First-principles data

When the Cu6Th5 (1 0 1) surface (space group Cmmm) is calculated with r2SCAN, the work function is 3.44 eV. We ran r2SCAN+rVV10 on the CdSr3O (1 1 2) surface (space group P4/mmm) and found that its work function is 2.54 eV.